Computed values

Formula & System & Functional & Closest bonding distance of adsorbate C to surface Co [Å] \\
\hline
MeCHO adsorbed on bare Co(0001) & coverage 1.19 per nm², intact & rev-vdW-DF2 & 1.99 \\